Computed values

According to DD-PBE0 on HSE06 geometries, Cd on the Si site (Cd_Si) in 4H-SiC (P6_3mc, #186) (4H polytype, charge +1, spin 3/2, on the hexagonal site of Si, about C3v symmetry, nucleus: C with 4 Si at 1.88 to 1.89 Å, 2.88 Å from the atom with the most spin, mean of 6 alike) has an A_iso(¹³C) of 3.22 MHz, an axial component b of the carbon-13 hyperfine tensor (A∥ = a + 2b) of 2.24 MHz and a net spin within the atom's Voronoi cell of 0.061 electrons.